Calculated properties

[DD-PBE0 on HSE06 geometries] α-gallium(III) nitride, Sr substitutional on Ga, charge 0, spin 1/2, about Cs symmetry, nucleus: Ga with 4 N at 1.93 to 1.95 Å, 4.61 Å from the atom with the most spin, mean of 2 alike (remark: rough, as it's sensitive to the k-mesh; the isotropic part lacks core polarization): isotropic ⁶⁹Ga hyperfine coupling a = -3.63 MHz, axial ⁶⁹Ga hyperfine coupling b (A∥ = a + 2b) = 3.33 MHz
[r²SCAN] BP:C (F-43m, N_C = 6.7×10²⁰ cm⁻³, 1.56% of B sites), periodic dopants in charge state q = 0, undoped lattice parameters from r2SCAN, w/o SOC (remark: not checked against measurements): dopant scattering potential for electrons (rms matrix element times cell volume, between states 0.69 Å⁻¹ apart and 0.04 eV from the band edge) = 64 eV Å³
[r2SCAN+rVV10] amorphous La2Si2O7, reaction Si-O + HF → Si-F + H-O of one molecule with one Si-O bond, at one 1.61 Å bond picked as typical, with the attacked Si bonded to 4 O, and the leaving O to 1 Si and 3 La at angles of 94°, 96° and 145° to the bond, in the product (remark: a learned potential made the glass; other bonds change too; the attacked bond doesn't fully break): Bader charge of the attacked Si = 3.24 e, Bader charge of the leaving O = -1.49 e, Bader charge of the molecule's F = -0.86 e, Bader charge of the transferred H = 0.66 e
[harmonic transition-state theory on RPBE//rev-vdW-DF2] AlI₃* dissociating to AlI₂* + I* on Al/Ni-terminated NiAl(110) at 3.0 Me-amd/nm², 1.64 nm² cell, Me-amd: N,N'-dimethylacetamidinate (remark: any barrier to entering the layer is left out; no saddle, as the path falls straight to the products; may be too fast, as any rise to the separated fragments isn't counted): log10 of the reaction probability per collision from the gas (300 °C, if the layer doesn't block it) = -33.3
[r2SCAN+rVV10//rev-vdW-DF2] the reaction HCOOH* → CHOH* + O* on Rh(111) precovered with 1.9 acac per nm², 1.57 nm² cell, acac: acetylacetonate (remark: not checked against measurements; the slab's lower magnetic state isn't used): reaction energy (each species adsorbed separately) = 0.12 eV
[RPBE on rescaled r2SCAN geometries] triniobium aluminide (Nb₃Al) (space group Pm-3n), isolated [110] wire in vacuum, 0.58 nm in diameter,, 11 atoms per unit cell, composition Al₃Nb₈ (remark: partly reconstructed from the ideal cut; functionals differ widely on its moments): largest atomic magnetic moment = 0.28 μB, lowest atomic magnetic moment (negative if opposed to the largest) = -0.03 μB, net sum of the atomic magnetic moments (per 11-atom cell) = 0.50 μB
[r²SCAN] amorphous ternary oxide containing indium and gallium in a mole ratio of 1 to 2, O atom (bonded to 3 Ga at 1.82 to 2.31 Å), pristine structure from quench run 3 (remark: such values missed their lab check; a learned potential made the glass): quadrupole coupling C_Q of ¹⁷O = 5.15 MHz, field-gradient asymmetry η = 0.30
[PBEsol + non-self-consistent spin-orbit coupling on rescaled r2SCAN geometries] NbSi2 (space group P6222), free-standing 1.76 nm thick (0001) film, 8 atomic layers, 300 K, current along [11-20] (remark: not checked against measurements): ballistic conductance per width (Fermi level shifted by -0.2 eV) = 9.10 G₀/nm, ballistic conductance per width (Fermi level shifted by -0.1 eV) = 9.10 G₀/nm, ballistic conductance per width (Fermi level shifted by +0.1 eV) = 9.76 G₀/nm, ballistic conductance per width (Fermi level shifted by +0.2 eV) = 9.20 G₀/nm